Computed values

Calculations on Mg2NiSn2 (I4_1/amd, tetragonal) with r²SCAN yield a R(450 nm) of 56 %, a R(550 nm) of 57 %, a R(633 nm) of 67 % and a R(650 nm) of 69 %.

With r2SCAN+U+rVV10, we obtain for Br6TiU (C2/m, monoclinic) an in-plane conduction-band effective mass of 1.6 m_e, an n-type DOS effective mass of 5.5 m_e, an effective DOS N_c (T = 300 K) of 3.2e+20 per cm³, a gap to the next-higher conduction band in the same spin channel of 0.40 eV, a m_h* of 2.7 m_e and a hole eff. mass (in-plane) of 1.9 m_e.